First-principles data

r²SCAN run on a-InGaZnO (In:Ga:Zn = 1:2:1), Ga atom (neighbours O at 1.94, 1.94, 2.00 and 2.09 Å; nearest metal Zn at 2.90 Å; 1.97 Å from the defect) with the most spin in its sphere at an O vacancy with two H 2.4 and 2.7 Å away (charge +1; as H2; the missing O was bonded to 1 In, 1 Ga and 1 Zn; the metals nearest to the vacant site are Ga at 2.0 Å, Zn at 2.0 Å, In at 2.9 Å, Ga at 3.1 Å and Ga at 3.2 Å) (remark: not checked against measurements; a learned potential made the glass; this method's Ga and In couplings were 30 to 70% too small in two measured radicals; the isotropic part lacks core polarization; this form is never the stable one in HSE06) finished: isotropic hyperfine coupling a_iso of gallium-69 = 2036 MHz, principal ⁶⁹Ga hyperfine coupling constant of smallest magnitude = 1967 MHz, principal ⁶⁹Ga HFCC (middle in magnitude) = 1968 MHz, gallium-69 principal hyperfine parameter A of largest magnitude = 2175 MHz
r2SCAN molecular dynamics run on amorphous HfO₂ slab, bare before O was replaced by 2 Br at 2.5 per nm², recoil ejection of Hf from the surface, kick along the outward normal to the Hf atom, which has 3 Hf-O and 4 Hf-Br bonds to the surface and lies 1.62 Å below the highest atom, 1.19 nm² cell at 0 K, one trajectory after a recoil of 12.24 eV, the departing fragment being the kicked atoms with any ligands that hung on them, less any that have broken away (remark: may be off, as the trajectory didn't conserve energy well; a learned potential made the glass) finished: maximum restoring force on the departing fragment = 7.94 eV/Å, height gained by the departing fragment at the maximum pull-back force = 0.90 Å
rev-vdW-DF2 run on Ru(cyclo[C(C(CH3)2)CHCHC(CH3)CHCH])(chd) adsorbed on Ru(10-11), chd: 1,3-cyclohexadiene (remark: an adsorbate's ring lies on the surface, and has nearly left its metal) finished: ΔΦ (after minus before adsorption) at one adsorbate per 1.59 nm² = -1.21 eV
r2SCAN+rVV10 run on F/NH-terminated β-Si₃N₄(0001) (6.0 F/nm², 6.0 NH/nm²), etch step (*N)SiF3 + COF2(g) → *N(COF) + SiF4(g) (COF2 breaking the last Si-N back bond; once the site has reacted with 2 HF), in-plane cell area of 1.50 nm² finished: d(N–C) of the new bond in the product = 1.37 Å
LAK on r2SCAN geometries run on amorphous InGaZnO4 of low density (5.24 g/cm³), O atom (bonded to 2 In and 2 Zn; 3.73 Å from the defect) at interstitial H (charge +1; as a hydroxyl; nearest metals Zn at 2.5 Å, In at 2.7 Å, Zn at 3.0 Å, Zn at 3.1 Å and Ga at 3.4 Å) (remark: such values missed their lab check; a learned potential made the glass; includes a lasting rearrangement of the glass) finished: ¹⁷O quadrupole coupling C_Q (eQV_zz/h) = 1.90 MHz
PBEsol on HSE06 geometries run on quartz-type germania, Y-P pair (Y_Ge–P_Ge), charge +1, spin 1/2, about C1 symmetry, nucleus: O with 1 Ge at 1.71 Å and 1 Y at 2.06 Å, 2.87 Å from the atom with the most spin (remark: a lower, rearranged state exists) finished: isotropic part of the ¹⁷O hyperfine tensor = -9.56 MHz, A_dip(¹⁷O) (A∥ = A_iso + 2A_dip) = -23.1 MHz, nuclear quadrupole coupling constant of ¹⁷O = -4.73 MHz, Voronoi spin population of the atom = 0.152 electrons
RPBE at r2SCAN's lattice run on cubic yttria, O-Al pair (Oᵢ–Al_Y), charge 0, C1 symmetry, local vibrational mode: the 2nd highest of 2, mainly a stretch of O-Al (remark: its lab check passed, but had no case like this; may lie within the host's longitudinal optical band) finished: harmonic vibrational frequency = 635 1/cm
harmonic transition-state theory on r2SCAN+rVV10//rev-vdW-DF2 run on CH₂CCH(ads) → CHCCH(ads) + H(ads) on HfN(100) with mixed Hf/N termination (remark: the same calculation in rev-vdW-DF2 missed its lab check on barriers) finished: base-10 logarithm of the forward reaction rate constant in s⁻¹ at 200 °C = 2.0, base-10 logarithm of the forward reaction rate constant in s⁻¹ at 300 °C = 3.9, base-10 logarithm of the forward reaction rate constant in s⁻¹ at 400 °C = 5.3, log₁₀(k_−1/s⁻¹), reverse step, per site with θ = 1 for each reacting adsorbate, T = 300 °C = 2.1
harmonic transition-state theory on rev-vdW-DF2 run on the reaction ZrI4* + AlI2* → AlI3* + ZrI3* on Al-terminated D023-ZrAl3(110) (remark: this method missed its lab check on barriers; only an estimate, as no saddle converged; further bonds break past the saddle) finished: lg(kf/s⁻¹) at 200 °C, site-normalised, unit coverages = 7.7, lg(kf/s⁻¹) at 300 °C, site-normalised, unit coverages = 8.6, lg(kf/s⁻¹) at 400 °C, site-normalised, unit coverages = 9.2, log₁₀(k_−1/s⁻¹), reverse step, per site with θ = 1 for each reacting adsorbate, T = 300 °C = 11.2
harmonic transition-state theory on optB88-vdW//rev-vdW-DF2 run on ZrF₃* → ZrF₂* + F* elementary reaction on Si-terminated ZrSi₂ ((021) facet, axes c < a < b) (remark: the same calculation in rev-vdW-DF2 missed its lab check on barriers) finished: base-10 logarithm of the forward reaction rate constant in s⁻¹ at 200 °C = 2.7, base-10 logarithm of the forward reaction rate constant in s⁻¹ at 300 °C = 4.5, base-10 logarithm of the forward reaction rate constant in s⁻¹ at 400 °C = 5.7, log₁₀(k_−1/s⁻¹), reverse step, per site with θ = 1 for each reacting adsorbate, T = 300 °C = 7.4
r²SCAN run on a-GaZnO (Ga:Zn = 1:1), Zn atom (bonded to 4 O; 3.89 Å from the defect) at interstitial H (charge +1; as a hydroxyl; nearest metals Ga at 2.4 Å, Zn at 2.7 Å, Ga at 2.8 Å, Zn at 2.8 Å and Ga at 3.4 Å) (remark: such values missed their lab check; a learned potential made the glass; the sign means little, as η is near 1) finished: ⁶⁷Zn NMR quadrupolar coupling parameter C_Q = -22.9 MHz, quadrupole asymmetry parameter η = 0.91
LAK on r2SCAN geometries run on a-GaZnO (Ga:Zn = 5:1), O atom (bonded to 3 Ga; 2.84 Å from the defect) at two interstitial H from a split H2 (charge 0; as one H on metal and a hydroxyl; the metals nearest to either H are Ga at 1.6 Å, Ga at 2.4 Å, Ga at 2.5 Å, Zn at 2.8 Å and Ga at 3.0 Å) (remark: such values missed their lab check; a learned potential made the glass) finished: ¹⁷O quadrupole coupling C_Q (eQV_zz/h) = 2.89 MHz
HSE06 on r2SCAN geometries run on a-InGaZnO (In:Ga:Zn = 2:1:2), O atom (bonded to 1 In, 1 Ga and 1 Zn; 3.51 Å from the defect) at an O vacancy (charge 0; the missing O was bonded to 1 Ga and 3 Zn; nearest metals Zn at 1.2 Å, Ga at 1.9 Å, Zn at 2.3 Å, Zn at 2.6 Å and Zn at 3.6 Å) (remark: such values missed their lab check; a learned potential made the glass) finished: ¹⁷O quadrupole coupling C_Q (eQV_zz/h) = 5.56 MHz
PBEsol ΔSCF on HSE06 geometries run on nitrided SiO₂ on the (0001) and (000-1) faces of 4H-SiC, C atom (bonded to 4 Si at 1.88 to 1.91 Å; 2.8 Å from the defect's centre; 1.3 Å into the 4H-SiC from the interface at the Si face (0001) of 4H-SiC) at interstitial H (charge 0; spin moment 1 μB; 1.5 Å into the amorphous SiO2 from the interface at the Si face (0001) of 4H-SiC) in a stack (remark: atoms' shifts narrowly missed their lab check; one small model of the interface; includes a wider rearrangement of the stack; atoms move off their sites) finished: C 1s initial-state shift with respect to the average binding energy in the interior of the 4H-SiC without the defect = 0.14 eV, C 1s binding energy shift due to final-state effects, relative to the average inside the 4H-SiC with the defect absent = 0.01 eV
one-shot HSE06 on r2SCAN+rVV10 orbitals and geometries run on substrate-free Hf₀.₅Zr₀.₅O₂ film with a thickness of 6 cation layers, cut parallel to the (100) plane of the polar Pca21 crystal, polar axis c, Hf and Zr in alternate planes, 1×2 cell, bare, doped with 1 Ta for Hf and 1 N for O per 51 Å² cell, dopants in the second cation layer at the face with the lower vacuum level before doping (remark: not checked against measurements; the doped film is only metastable) finished: solution energy for uptake of monoclinic TaON and release of monoclinic HfO₂ = 0.335 eV per Ta
HISS run on Si monovacancy near the interface between Si₃N₄ and Si(001), Δz = 3.8 Å into Si from interface 1, site with coordination 4 (all Si) (remark: one site in one model; the defect moves or rebonds away from this site; includes a wider rearrangement of the stack; its rebonding leaves an atom further out short of a bond; not converged with the cell's size; the same calculation in HSE06 missed its lab check) finished: energy of the -1/-2 charge transition level above the valence-band maximum of silicon = 1.31 eV
r²SCAN run on vanadium aluminum carbide (V₂AlC) (P6₃/mmc, hexagonal), Fe diffusing by the vacancy mechanism, substitutional on the Al site, paired with V_Al (remark: this method missed its lab check) finished: Q at fixed vacancy concentration = 1.05 eV
LAK on r2SCAN geometries run on a-InGaZnO (In:Ga:Zn = 2:1:1), O atom (bonded to 3 In and 1 Ga; 2.55 Å from the defect) at an O vacancy holding one H (charge -1; as H on metal; the missing O was bonded to 1 In, 2 Ga and 1 Zn; nearest metals Ga at 1.6 Å, Ga at 1.6 Å, Zn at 2.1 Å, In at 2.1 Å and In at 3.7 Å) (remark: such values missed their lab check; a learned potential made the glass; it may ionize in a larger cell; metals trap two of the electrons, and in HSE06 such forms are almost never as stable as charge +1) finished: ¹⁷O quadrupole coupling C_Q (eQV_zz/h) = -1.83 MHz
r2SCAN with a full core hole run on amorphous In-Ga-Zn oxide (In:Ga:Zn = 3:2:1), O atom (neighbours Ga at 1.88 Å (which has 4 O), Ga at 1.95 Å (3 O), Zn at 2.01 Å (5 O), In at 2.32 Å (5 O); 2.52 Å from the defect) at an O vacancy (charge 0; the missing O was bonded to 2 In, 1 Ga and 1 Zn; nearest metals Zn at 1.5 Å, Ga at 1.7 Å, In at 2.2 Å, In at 2.7 Å and In at 3.2 Å) (remark: such values missed their lab check; a learned potential made the glass) finished: shift in the O K-edge absorption threshold with respect to the same atom without the defect = -0.66 eV, O K-edge XANES centroid shift (same atom, with defect minus without) = -0.26 eV
r²SCAN run on a-InGaO (In:Ga = 1:2), O atom (bonded to 3 Ga; 2.69 Å from the defect) at interstitial H (charge +1; as a hydroxyl; nearest metals Ga at 2.4 Å, Ga at 2.4 Å, Ga at 3.0 Å, Ga at 3.1 Å and In at 3.4 Å) (remark: not checked against measurements; a learned potential made the glass; without the cell's charged background, about 0.2 eV higher per unit of positive charge; with the core hole its sign may differ) finished: initial-state ΔBE(O 1s) vs. the O mean in the defect-free film = -0.08 eV, initial-state ΔBE(O 1s) vs. the same atom without the defect = 0.05 eV
collision-limit rate theory on ωB97M-V//ωB97X-D3(BJ) run on the gas-phase protolysis AlCl3 + CH3CH2OH → Al(CH3CH2O)Cl2 + HCl (remark: this method missed its lab check on rates; no saddle was found, and the real rate may be far lower; the pair may be trapped as a complex) finished: log₁₀ of an upper limit to the reaction efficiency per collision at 100 °C in the high-pressure limit = -2.1, log₁₀ of an upper limit to the reaction efficiency per collision at 200 °C in the high-pressure limit = -1.9, log₁₀ of an upper limit to the reaction efficiency per collision at 300 °C in the high-pressure limit = -1.7, log₁₀ of an upper limit to the reaction efficiency per collision at 400 °C in the high-pressure limit = -1.6
binary-encounter-Bethe (BEB) theory on Hartree-Fock orbitals with an ωB97M-V threshold run on gaseous Si(OMe)3, name: trimethoxosilicon (remark: this method missed its lab check) finished: maximum total electron ionization cross section σ_max = 15.2 Å²
r2SCAN+rVV10 run on polar orthorhombic (Pca21) ZrO2 with Er on 6.25% of the cation sites and compensating vacancies on 1.56% of the O sites, (111) film at 0% biaxial strain, one quasi-random Zr30Er2O63 cell, lowest unconstrained path found for polarization reversal in 32 formula units (remark: not checked against measurements) finished: polarisation switching barrier = 28.3 meV per formula unit
PBEsol on HSE06 geometries run on C (Fd-3m), Al on C's site next to N on C's site, charge -1, spin 1/2, about Cs symmetry, nucleus: N with 2 C at 1.41 Å and 1 Al at 1.71 Å, part of the defect, 1.99 Å from the atom with the most spin finished: ¹⁴N isotropic hyperfine coupling constant = 102 MHz, dipolar hyperfine coupling T of ¹⁴N (A∥ = A_iso + 2T) = 10.4 MHz, ¹⁴N NQCC = 4.18 MHz, Voronoi spin population of the atom = 0.199 electrons
HSE06-D3(BJ)//r2SCAN+rVV10 with a CCSD(T) cluster correction run on Si(110) with a monolayer of H (one on each outermost Si atom), etch step (*Si)(*SiH)2SiBr + H2O(g) → (*Si)(*SiH)SiBr(OH) + *SiH2 (H2O breaking the Si-Si chain bond), in-plane cell area of 1.25 nm² (remark: not checked against measurements) finished: ΔE_ads prior to reaction (< 0 when bound) = -0.16 eV, E(product) − E(separated reactants) = 0.71 eV
r2SCAN on HSE06 geometries run on zinc-blende gallium phosphide (F-43m, cubic), Zn-Cd pair (Zn_Ga–Cd_Ga), charge -1, spin 1/2, about Cs symmetry, nucleus: Ga with 4 P at 2.31 to 2.37 Å, 2.31 Å from the atom with the most spin, mean of 2 alike finished: Voronoi spin population of the atom = -0.001 electrons
PBE0-D3(BJ)/SMD//B3LYP-D4 run on the aqueous cleavage of the Sn-O bond of Sn(OH)3-OIn(OH)2(H2O) (a cluster model of an oxide of In, Ga, Zn or Sn, such as IGZO or ITO) by HF2⁻, 3 further explicit waters, etchant at 1 mol/L, a path on which the metal first binds the new group (remark: this method missed its lab check; the metal has fewer neighbors than in many solids, so may react far more easily than its film; the metal may hold too few waters; ωB97M-V's barriers on metals are below measured ones; forms with a further bridge, which can be much lower, were left out) finished: ΔG‡(25 °C, largest rise from reactants or any earlier minimum) = 58.7 kJ mol⁻¹, decadic logarithm of the Eyring–Polanyi rate per bond in s⁻¹ at 25 °C with etchant at 1 mol dm⁻³ = 2.5
r2SCAN molecular dynamics run on boron nitride (BN) (F-43m, cubic), recoiling N atom, one 29.7 eV recoil event along [1 0.08 0.09] in a 184-atom cell at 0 K, 4-fold coordinated by B, launched 55° from the vector to a bonded neighbour, initial line of flight passing 0.5 Å from the N atom 3.6 Å ahead finished: final N_vac(B) = 0.00, final N_vac(N) = 1, total number of atoms left in interstitial, off-lattice or antisite positions = 2, number of replacement atoms (excluding antisites) = 0.00, final displacement of the primary knock-on atom = 3.0 Å
TASK run on N vacancy near the interface of SiO2 on Si3N4 (model 2), site in the amorphous Si₃N₄ film, 4.9 Å off interface 2, CN = 3 (Si) (remark: one site in one model; a metastable level in HSE06; the carrier is trapped on other atoms nearby; its rebonding leaves an atom further out short of a bond; the same calculation in HSE06 missed its lab check) finished: +3/+2 CTL referenced to the VBM of amorphous Si₃N₄ = 1.24 eV
r2SCAN ΔSCF on HSE06 geometries run on Al2O3 on Al0.25Ga0.75N(0001), added S atom (bonded to 3 Ga at 2.27 to 2.28 Å; 0.5 Å into the Al0.25Ga0.75N from the interface at the N face (000-1) of Al0.25Ga0.75N) at an N dangling bond (backed by three Ga) with S in place of the N (charge 0; 0.5 Å into the Al0.25Ga0.75N from the interface at the N face (000-1) of Al0.25Ga0.75N) in a stack (remark: atoms' shifts narrowly missed their lab check; one small model of the interface; the glass has partly ordered) finished: S 2p3/2 BE referenced to the Al₀.₂₅Ga₀.₇₅N VBM (calibrated to a single experimental peak) = 160.53 eV
r2SCAN+rVV10 run on adsorbate-free monoclinic ZrO₂(-111), reaction SiCl3* → SiCl2* + Cl* (further dissociation; following Si2Cl6 → SiCl3* + SiCl3*; the grafted Si is bonded to one O of the surface; SiCl3 = trichlorosilyl), surface supercell of 1.33 nm² (remark: not checked against measurements; the saddle covers only part of the step) finished: activation barrier = 0.77 eV, reverse barrier = 0.99 eV
r2SCAN on HSE06 geometries run on bixbyite In2O3 (Ia-3), Au on In's site, charge +1, spin 1/2, on the In site with 6 O at a mean 2.18 Å, about Ci symmetry, nucleus: Au with 6 O at 2.03 to 2.27 Å, part of the defect and with the most spin (remark: transition-metal guests' couplings missed their lab check; this charge is never the stable one; the orbital term is left out, and may be large) finished: isotropic hyperfine parameter a for ¹⁹⁷Au = -20.1 MHz, b(¹⁹⁷Au) (A∥ = A_iso + 2b) = 15.9 MHz